Calculated properties

## ZnCdSSe in Pmm2, -1.6% biaxial strain in the (001) plane
GGA-PBE results
cell volume per atom: 24.4 Å³/atom